First-principles data

r2SCAN+rVV10//rev-vdW-DF2 predicts that RuH2(PF3)(ads) → RuH(PF3)(ads) + H(ads) on the Ru(0001) surface (remark: the same calculation in rev-vdW-DF2 missed its lab check; the barrier may be too low, as DFT didn't follow the whole path) has an activation barrier relative to the adsorbed reactant of 0.09 eV.

r2SCAN+rVV10 predicts that the reaction Si-N + H2 → Si-H + H-N of one molecule with one Si-N bond in amorphous SiBCN with 8% H (modelled as Si28B24N54C8H10) (at one 1.75 Å bond picked as typical, with the attacked Si bonded to 4 N, and the leaving N to 1 B and 2 Si at angles of 109° and 129° to the bond) (remark: the glass is a bond-switching model; this glass's gap and easiest reactions may be those of defects) has a ZPE(pre-reaction complex) − ZPE(free molecule) − ZPE(empty glass) of 0.15 eV.

r2SCAN-D4//ωB97X-D3(BJ) gives the gas-phase dissociative ionization e⁻ + Ta(NtBu)H3 → TaH3 + NtBu⁺ (rearranged) + 2 e⁻ (remark: not checked against measurements) a thermodynamic energy threshold E_thr at 0 K of 12.39 eV.

r2SCAN on r2SCAN+rVV10 geometries gives a Br atom (in Br2H2HfN; bonded to Hf; one of 2 alike) of the adsorbed product of the step O-HfBr3* + NH3 → O-HfBr2(NH2)* + HBr (earlier: HfBr4 binds at O-H and loses Br as HBr) on low-cristobalite SiO2 (101) facet terminated by single silanols at 4.9/nm² (θ = 0.61 nm⁻²) (remark: the product may have lower forms) a ground-state q_Bader(Br) of -0.58 e, a Bader charge of Br with the core hole (hole charge included) of 0.14 e, a ΔN_Bader of the adsorbate (core-hole state minus ground state, overestimates charge transfer) of 0.14 and an initial-state Br 3d5/2 CLS range over like atoms (max − min) of 0.23 eV.

ωB97M-V//r2SCAN+rVV10 predicts that the CH3F adsorption complex on Si0.5Ge0.5(100)-(2x1) at an hydrogen coverage of one atom per dimer atom (molecular adsorbate, areal density 0.82 nm⁻²) (remark: not checked against measurements; one random arrangement of the alloy) has an E_ads (negative for stable adsorption) of -0.28 eV.

HSE06 on r2SCAN geometries predicts that a Ga atom (bonded to 4 O; to 5 O without the defect; 2.36 Å from the defect) at an O vacancy (charge +2; the missing O was bonded to 2 In, 1 Ga and 1 Zn; nearest metals Zn at 2.0 Å, Ga at 2.4 Å, In at 2.4 Å, In at 2.4 Å and Zn at 3.2 Å) in amorphous oxide with a metal composition of In:Ga:Zn = 2:1:2 (remark: such values missed their lab check; a learned potential made the glass; includes a lasting rearrangement of the glass) has a ⁷¹Ga quadrupole coupling C_Q (eQV_zz/h) of 23.1 MHz.

DD-r2SCAN predicts that interstitial Au in α-Al2O3 (R-3c) (net spin 0 μB at charge +1 and 1 μB at charge 0, in a metastable form at charge +1) (remark: one charge is never the lowest (negative U); such values missed their lab check) has an emission FWHM at 0 K for electron capture in charge state +1 of 0.63 eV and a PL FWHM (0 K, hole capture, initial charge 0) of 0.61 eV.

LAK on r2SCAN geometries predicts that an O atom (bonded to 4 Zn; 3.94 Å from the defect) at an O vacancy holding one H (charge -1; as H on metal; the missing O was bonded to 2 Ga and 1 Zn; nearest metals Zn at 1.6 Å, Ga at 1.8 Å, Zn at 3.0 Å, Ga at 3.2 Å and Zn at 3.3 Å) in amorphous Ga-Zn oxide (Ga:Zn = 1:2) (remark: such values missed their lab check; a learned potential made the glass; metals trap two of the electrons, and in HSE06 such forms are almost never as stable as charge +1) has a ¹⁷O C_Q of -2.19 MHz.

HSE gives Ti interstitial within a freestanding 2H-MoSe2 monolayer a preferred charge state when the Fermi level lies at the middle of the band gap of 0.00 e, a most positive thermodynamically stable charge of 1 e and a lowest accessible stable charge state q of -1 e.

r2SCAN+rVV10 gives the reaction O-H* + Hf(NEtMe)4 → O-Hf(NEtMe)3* + HNEtMe (first ligand exchange) on hydroxylated monoclinic ZrO2(-111), with 4.5 bridging OH per nm² (1.33 nm² cell) (remark: crowded by its periodic images) a transition-state Bader charge of the reacting H atom of 0.57 e, a transition-state Bader charge of the reacting Hf atom of 2.51 e and a transition-state Bader charge of the reacting N atom of -1.23 e.

HSE06 (relaxed in HSE06) predicts that F-doped amorphous In-Ga-O (one F_O, In:Ga = 3:1) (site-averaged, Fermi level at the conduction band minimum (n-type limit), ½F2 and ½O2 references) (remark: a learned potential made the glass; not checked against measurements; some sites trap no further electrons; some of its traps are shallow in r2SCAN, and may ionise in a larger cell) has a ΔEf (charge -1) of 1.46 eV.

PBE0-D3(BJ) gives gaseous WF6 a molecular dipole moment of 0.00 D, an energy of the highest-lying occupied molecular orbital of -12.77 eV, a theoretical frontier orbital energy gap of 8.29 eV, a ZPE correction to the electronic energy of 38.1 kJ/mol, a standard-state entropy at 298 K of 353 J/(mol K) and a harmonic frequency of the strongest IR band of 716 cm⁻¹.